* BeSnP2 (I-42d), Va_Be^{0} defect, Be-rich limit: r2SCAN E_form 3.61 eV